With DFT-PBE, we obtain for Hf2ZrNbN4 (P2/m, monoclinic) a cell length a of 5.530 angstrom, a lattice parameter b of 3.192 angstrom, a c of 5.566 angstrom, a calculated density of 10.70 g/cm³, a mean nearest-neighbour (NN) spacing of 2.245 angstrom and an angle between the a and c axes of the conventional cell of 109.4 degrees.
Calculations on ordered Na0.25Li0.75H (Pmmm, orthorhombic) (+1.5% biaxial strain in the (100) plane, other dimensions held) with SevenNet-0+D3(BJ) (machine-learned potential) yield an E_strain of 1.522 meV atom⁻¹ and an average in-plane stress (σ_xx + σ_yy)/2 (tensile > 0) of 1.803 GPa.